Computed values

formula & space group & theory & bulk modulus [GPa] \\
\hline
LaSc2ZnN & P4/mmm & GGA-PBEsol & 90 \\